formula  symmetry  theory  bulk resistivity times mean free path along the axis where the product is largest [×10⁻¹⁶ Ω m²]
Y8AgGe3Te4  No. 166  r2SCAN+rVV10  42.9